1. GaBAl4N6 (#8): PBEsol ΔE_f -1.16 eV per atom
2. Ti2AuB2 (#65): HSE06 ΔE_f -0.81 eV per atom
3. ZrAl2Si (#119): HSE06 (remark: doubtful: it includes the strain energy of another functional's geometry) ΔE_f -0.51 eV per atom
4. HfTiNbCu (#99): r2SCAN ΔE_f -0.01 eV per atom
5. Zr6AlGa2C3 (C2/m): PBEsol ΔE_f -0.76 eV per atom
6. Ca4AgZn (#123): MS2 (remark: doubtful: it includes the strain energy of another functional's geometry) ΔE_f -0.13 eV per atom
7. ScCuOTe (#129): HSE06 ΔE_f -1.87 eV per atom
8. VCdI4 (C2/m): rVV10 ΔE_f -0.86 eV per atom
9. Sc4As3Se (#65): HSE06 (remark: doubtful: it includes the strain energy of another functional's geometry) ΔE_f -1.70 eV per atom
10. LiPd2Ni9 (#164): PET-OMat-S (machine-learned potential) ΔE_f 0.01 eV per atom
11. ordered PtAl0.25Ga0.75Ge (#215): r2SCAN ΔE_f -0.54 eV per atom
12. TaPd6Al (P4/mmm): r2SCAN ΔE_f -0.60 eV per atom